First-principles data

r²SCAN predicts that FeNi3Zr2 in No. 166 has a volume of 14.2 A^3/atom.
r2SCAN+rVV10 gives Ba4ORh in No. 10 a volume of 37.9 A^3/atom.
r²SCAN gives In3GaSn in P21/m a volume of 25.4 A^3/atom.
r²SCAN gives Sr2PdIn6 in P-3m1 a volume of 26.3 A^3/atom.
r²SCAN gives Al2CaIr2 in No. 127 a volume of 16.2 A^3/atom.
r²SCAN predicts that AgPt2Sr4 in No. 8 has a volume of 31.8 A^3/atom.
r2SCAN+rVV10 gives C12H11IO4 in No. 2 a volume of 10.2 A^3/atom.
r2SCAN+U predicts that In2O6Pu in No. 136 has a volume of 13.4 A^3/atom.